Simulation summary

formula  case  functional  remark  absolute IR intensity A per cell (E-field perpendicular to the surface) [km/mol]
(2×1) reconstruction of clean Si(001)  band of the scissor of PH2 bonded to Si (one mode per cell) at the reacting site after the step PH3(g) → PH2* + H* (at the two atoms of one dimer (bare Si and bare Ge)), cell area 2.4 nm²  PBEsol  not checked against measurements; the product may have lower forms  1.1